First-principles data

Formula & System & Theory & Remark & E$_B$(Zn 2p3/2) (adsorbate-free surface E$_{vac}$ = 0, calibrated to one experimental line) [eV] \\
\hline
hydroxylated wurtzite ZnO(0001) (5.6 bridging OH/nm²) & surface Zn atom (bonded to 4 O; 1.3 Å below the adsorbate-free surface's top heavy atom; one of 2 alike) beside the adsorbed product of the step O-ZnMe* + H2O → O-Zn(OH)* + CH4 (earlier: ZnMe2 binds at O-H and loses Me as CH4), coverage 0.92 per nm² & r²SCAN ΔSCF on r²SCAN+rVV10 geometries & its lab check passed, but had no case like this; the slab has an unscreened polarization field; the slab's own field lowers the top's lines by roughly 0.2 eV against the substrate's; its calibration, in a metal, may not carry over; the product may have lower forms & 1024.40 \\
Si$_{0.5}$Ge$_{0.5}$(100) with Si–OH and Ge–H on every dimer, alternating sides along the dimer row & Zn atom (in C2H5Zn; bonded to C, and to O of the surface) of the adsorbed product of the step O-H* + ZnEt2 → O-ZnEt* + C2H6, coverage 0.82 per nm² & HSE06 ΔSCF on r²SCAN+rVV10 geometries & its lab check passed, but had no case like this; one random arrangement of the alloy; its calibration, in a metal, may not carry over; the product may have lower forms & 1027.59 \\